KMo4C14S8 (P3) was studied in r2SCAN+rVV10, where its density ρ equals 3.32 g/cc, its energy relative to the most stable decomposition products equals 34 meV atom⁻¹, its cohesive energy (E_coh) equals 6.30 eV/atom and its density of states at the Fermi energy equals 0.13 per eV per atom.